Calculated properties

Formula, Space group, Functional, Remark, Energy relative to wurtzite [meV per atom]
zinc blende gallium nitride, -, CHGNet 0.3.0 (machine-learned potential), -, 9.60
hawleyite (cadmium sulfide), -, r2SCAN, -, 2.69
cubic aluminum nitride, "F-43m, #216", AM05, -, 19.89
body-centered tetragonal zinc oxide, -, LDA, -, 36.31
rock salt indium nitride, -, rSCAN, -, 178.7
rock salt boron nitride, -, PET-OMat-S (machine-learned potential), doubtful: it includes the strain energy of another functional's geometry, 1762